{"compound": "crystalline MgTa/amorphous ZrO₂, with 2 interfacial O atoms per nm²", "method": "r²SCAN", "remark": "a learned potential made the glass", "workfunction of the detached gate metal [eV]": 3.772, "unrelaxed W_sep [J m-2]": 3.545}